AlB2-type BaGa2 (space group P6/mmm), (0001) surface, ending in Ba over 2 Ga / r2SCAN / electron work function 2.9 eV